HSE gives Cr2O3 (R-3c) a theoretical band gap of 4.55 eV. When it is measured, the band gap is 3.4 eV.

r²SCAN predicts that Ni1 Rb2 Sb2 (Cmcm) has a mass density of 4.57 g/cm³, an energy relative to the most stable decomposition products of 29 meV atom⁻¹ and a cohesive energy (E_coh) of 2.68 eV/atom.